{"compound": "Na2PdN4O12", "space_group": "P21/c, monoclinic", "method": "r2SCAN meta-GGA", "gap slope with pressure [meV/GPa]": 28.2, "calculated gap slope with log volume [eV]": -0.67, "calculated least direct gap slope with log volume [eV]": -0.68, "hydrostatic bulk modulus [GPa]": 23.5}
{"compound": "Cu8Ge2As", "space_group": "Immm", "method": "r2SCAN meta-GGA", "quadrupole coupling size (As) [MHz]": 62.8, "highest NQR line (As) [MHz]": 32.4}
{"compound": "Ba2CaF8", "space_group": "C2/m", "method": "r2SCAN meta-GGA", "electrons per atom (filled shells, Ba 5p)": 5.9, "band centre from the Fermi level (filled shells, Ba 5p) [eV]": -8.67, "electrons per atom (filled shells, F 2p)": 5.6, "band centre from the Fermi level (filled shells, F 2p) [eV]": -1.77}
{"compound": "Cr4BeZnS8", "space_group": "F-43m, cubic", "method": "r2SCAN meta-GGA", "mean Bader basin volume (Zn) [Å³]": 12.9, "mean Bader basin volume (Be) [Å³]": 2.3, "mean Bader basin volume (Cr) [Å³]": 9.5, "mean Bader basin volume (S) [Å³]": 23.1}
{"compound": "Ni2UB2C", "space_group": "I4/mmm, tetragonal", "method": "r2SCAN meta-GGA", "electrons per atom (filled shells, U 6d)": 2.6, "band centre from the Fermi level (filled shells, U 6d) [eV]": -3.95, "electrons per atom (filled shells, U 5f)": 2.8, "band centre from the Fermi level (filled shells, U 5f) [eV]": -0.94, "electrons per atom (filled shells, Ni 3d)": 8.7, "band centre from the Fermi level (filled shells, Ni 3d) [eV]": -2.59}
{"compound": "Y2Pd2Pb", "space_group": "P4/mbm", "method": "r2SCAN meta-GGA", "field gradient Vzz (Pb) [×10²¹ V/m²]": 20.1, "field gradient's asymmetry (Pb)": 0.00}
{"compound": "Sc14HfIn", "space_group": "P4/mmm", "method": "r2SCAN meta-GGA", "largest spin moment within a sphere [μB]": 0.75}
{"compound": "CsSnI2Cl", "space_group": "Cm", "method": "r2SCAN+rVV10", "calculated least direct gap [eV]": 0.46, "calculated band gap with spin-orbit coupling [eV]": 0.21}